First-principles data

4H-carborundum, defect pair of a vacancy on the carbon sublattice and an aluminum-for-silicon substitution; r2SCAN; (+/0) donor level above the valence band: 1.56 eV; (0/-) acceptor level above the valence band: 2.09 eV; (-/2-) double acceptor level above the valence band: 2.56 eV
trigonal indium tellurate (P321, #150), carbon-for-oxygen substitution, on the 6g position, fractional coordinates 0.09, 0.21, 0.22; r2SCAN with HSE06 band edges (remark: further charges may be stable); (4+/3+) transition level above the valence band: 2.47 eV; (4+/3+) transition level below the conduction band: 0.62 eV; (3+/2+) triple donor level above the valence band: 2.50 eV; (3+/2+) triple donor level below the conduction band: 0.59 eV; (2+/0) transition level above the valence band: 2.76 eV; (2+/0) transition level below the conduction band: 0.33 eV